Calculated properties

Calculations on an In atom (bonded to 6 O; 3.84 Å from the defect) at interstitial H (charge -1; as a hydroxyl; nearest metals Zn at 2.4 Å, Zn at 2.4 Å, Zn at 2.4 Å, Ga at 2.6 Å and In at 2.7 Å) in amorphous indium gallium zinc oxide with an atomic ratio of In:Ga:Zn = 1:3:2 with DFT-r2SCAN (remark: not checked against measurements; a learned potential made the glass; metals trap two of the electrons, and in HSE06 such forms are almost never as stable as charge +1; includes a lasting rearrangement of the glass; without the cell's charged background, about 0.2 eV higher per unit of positive charge; with the core hole its sign may differ) yield an In 1s BE shift (initial state only) vs. mean In BE of the defect-free film of 0.09 eV and an In 1s BE shift (initial state only, same atom, defective minus pristine) of -0.18 eV.